AuPTeI in #26 by LDA (remark: doubtful: it includes the strain energy of another functional's geometry) => mixing energy relative to AuTe₂I and AuP₂I in the Pmma structure 29.83 meV per atom